Q: What does LAK ΔSCF on r²SCAN geometries give for an O atom (neighbours In at 2.09 Å (which has 5 O), In at 2.10 Å (5 O), In at 2.14 Å (5 O); 2.63 Å from the defect) at an O vacancy (charge +2; the missing O was bonded to 2 In and 2 Zn; nearest metals Zn at 2.2 Å, In at 2.4 Å, In at 2.4 Å, Ga at 3.0 Å and Zn at 3.5 Å) in amorphous InGaZnO4 (remark: not checked against measurements; a learned potential made the glass; includes a lasting rearrangement of the glass; without the cell's charged background, about 0.2 eV higher per unit of positive charge)?
A: The core-level O 1s binding-energy shift (relative to its element's mean in the defect-free film) is -0.04 eV.

Task: estimate the DFT-PBEsol result for the (301)[010] symmetric tilt grain boundary in MoSi2 with the C11b structure (remark: not checked against measurements).
Answer: grain boundary energy 1.855 J/m²

Task: estimate the dielectric-dependent range-separated hybrid r²SCAN result for Zr adatom on free-standing monolayer 2H-MoS2 (remark: such values missed their lab check).
Answer: transition level above valence band (+2/+1) 0.75 eV, transition level below conduction band (+2/+1) 2.01 eV and transition level relative to the vacuum level (+2/+1) -5.91 eV

Task: estimate the DFT-r2SCAN result for the nitrogen-yttrium pair (N_O–Y_Hf) in monoclinic HfO2 (space group P2_1/c) (charge +4, at a 3-fold site of O, C1 symmetry, local vibrational mode: the highest of 3, mainly a stretch of O-N).
Answer: share of the mode's kinetic energy (on the defect's N) 0.56 and share of the mode's kinetic energy (on an O 1.25 Å from the defect's N) 0.42

Q: What does RPBE give for the Σ17 [001](530) STGB of an fcc rhodium bicrystal (remark: the same calculation in r2SCAN missed its lab check)?
A: The grain boundary energy is 1.434 J/m².

Q: What does HISS give for interstitial H near the interface of monoclinic ZrO2(001) on amorphous SiO2 (4.7 Å into the monoclinic ZrO2 from interface 1, bonded to 1 O at charge +1, bonded to 3 Zr at charge -1, Fermi level at the VBM of monoclinic ZrO2, against H2 molecules) (remark: one site in one model; not checked against measurements)?
A: The formation energy (charge +1) is -3.33 eV and the formation energy (charge -1) is 5.95 eV.

Task: estimate the CCSD(T)//ωB97X-D3(BJ) result for the electron-attachment-induced fragmentation of vapor-phase RuFCl2 into RuFCl⁻ and neutral Cl (remark: not checked against measurements).
Answer: thermochemical threshold energy at 0 K 0.00 eV

Q: What does optB88-vdW//r²SCAN+rVV10 give for the reaction HfCl4 → HfCl4* (between the inhibitors) at a full inhibitor layer of (dimethylamino)trimethylsilane (bound by SiMe3(NMe2) → SiC5H14N* + ½ H2; 2.0 per nm²) on bare Mo(110) (1.54 nm² cell) (remark: not checked against measurements; the inhibitors move aside, over an unknown barrier; the top may be a constrained point on the way into the layer)?
A: The transition-state energy (relative to the separated reactants) is -0.29 eV and the activation barrier (from the adsorbed state) is 0.26 eV.